DFT results

We ran HSE06 on r2SCAN geometries on C-site P at the Si core of the vacancy-type Frank partial dislocation in hexagonal SiC (space group No. 186) (4H polytype, b = 1/4[0001], line direction ⟨11-20⟩, fault plane (0001), lowest-energy core found, one defect every 12.3 Å along the line) (remark: the same calculation in r2SCAN missed its lab check in Si) and found that its binding energy to the dislocation (positive if they attract, Fermi level 0.59 eV above the valence band) is 2.17 eV and its binding energy to the dislocation (positive if they attract, Fermi level 2.27 eV above the valence band) is 2.17 eV.

When Pd_Si at the 60° perfect dislocation in cubic Si (space group No. 227) (Burgers vector 1/2⟨110⟩, line along ⟨110⟩, glide plane (111), core structure: glide set, with a 5/7 ring and its core atoms paired along the line, one defect per 15.4 Å of line) is calculated with HSE06 on r2SCAN geometries (remark: the same calculation in r2SCAN missed its lab check), the binding energy to the dislocation (positive if they attract, charge 0) is 2.14 eV.

When Si_Ga at the Sb core of the 30° Shockley partial dislocation in cubic GaSb (space group No. 216) (Burgers vector 1/6⟨112⟩, line along ⟨110⟩, glide plane (111), core structure: glide set, with its core atoms paired along the line, one defect per 17.3 Å of line) is calculated with HSE06 on r2SCAN geometries (remark: the same calculation in r2SCAN missed its lab check in Si; includes the potential of a charged line, which depends on the cell; an electronic state is unsure), the binding energy to the dislocation (positive if they attract, charge +1) is 0.06 eV.

When Na on Al's site at the threading screw (c-type) dislocation in AlN (space group P63mc) (Burgers vector [0001], line along [0001], lowest core structure found, one defect per 10.0 Å of line) is calculated with HSE06 on r2SCAN geometries (remark: the same calculation in r2SCAN missed its lab check in Si), the binding energy to the dislocation (positive if they attract, Fermi level 1.8 eV above the valence band) is 5.74 eV and the binding energy to the dislocation (positive if they attract, Fermi level 3.94 eV above the valence band) is 3.65 eV.